Calculations on rhombohedral Ta2VB6 [R-3m, #166] with PBEsol yield an enthalpy of formation of -0.73 eV/atom.
With PBEsol, we obtain for cubic ordered Zr0.25Hf0.75N [Pm-3m, #221] an enthalpy of formation of -1.89 eV/atom.